Computed values

compound	case	method	remark	result
reaction Cu(Me-amd)* → Cu(CH3NC(CH2)NCH3)* + H* on Al/Cu-terminated θ-CuAl2(101)	Me-amd: N,N'-dimethylacetamidinate	harmonic transition-state theory on RPBE//rev-vdW-DF2	-	log10(kf/s⁻¹) at 200 °C -5.5; log10(kf/s⁻¹) at 300 °C -2.5; log10(kf/s⁻¹) at 400 °C -0.4; log10 of the reverse reaction rate per site in s⁻¹ at unit coverages and 300 °C 6.0; log10 of the reaction probability per incident gas molecule at 300 °C 0.0
reaction Ru(PhEt)(chd)* → Ru(cyclo[CH2CHCHCHCHCH])(PhEt)* + H* on Ru(10-15) precovered with 5.9 O per nm²	1.69 nm² cell, PhEt: ethylbenzene, chd: 1,3-cyclohexadiene	RPBE//rev-vdW-DF2	the layer rearranges into a higher form than its reference, and a lower one may exist; the search may have missed a lower arrangement of the layer; the top lies below the separated reactants or products	transition-state level on the energy profile, with the gas-phase reactant as zero 0.20 eV; ΔETS relative to the clean surface (gas-phase reference for both) 2.19 eV
monoclinic HfO2	tantalum dopant on a hafnium site complexed with a nitrogen dopant on an oxygen site (TaHf–NO), O site with 4 Hf ligands, mean bond length 2.20 Å, net spin moment 1 μB when the charge is +1 and 0 μB when it is 0, metastable geometry at charge +1	DFT-r2SCAN	one charge is never the lowest (negative U); the host also self-traps holes; such energies were too low in their lab check	vertical hole photoionization energy of the defect in charge state +1 1.70 eV
O vacancy plus H close to the interface between Al2SiO5 and the (0001) face of GaN	0.8 Å from the Ga-face GaN (0001) interface (interface 1) into the amorphous Al2SiO5	DFT-HSE06	one site in one model; a lower structure may be missing; the passivant doesn't stay bonded at the defect; not checked against measurements	hydrogen binding energy relative to the interstitial 2.8 Å inside amorphous Al2SiO5, with the Fermi level at the GaN valence band maximum (positive if bound) -0.78 eV; binding energy of H referenced to interstitial H (2.8 Å into the amorphous Al2SiO5), Fermi energy at mid-gap of GaN, positive = bound -0.78 eV